Computed values

* amorphous Al<sub>3</sub>O<sub>3</sub>N network, reaction Al-O + HCl → Al-Cl + H-O of one molecule with one Al-O bond, at one 1.81 Å bond picked for a low transition state, with the attacked Al bonded to 4 O and 1 N, and the leaving O to 3 Al at angles of 102° and 130° to the bond, in the product: r²SCAN+rVV10 (remark: a learned potential made the glass; other bonds change too; the molecule falls apart with no barrier; the attacked bond doesn't fully break) distance from the attacked Al to the leaving O 2.00 Å, distance from the attacked Al to the molecule's Cl 2.65 Å, distance from the molecule's Cl to the transferred H 2.35 Å, distance from the leaving O to the transferred H 0.98 Å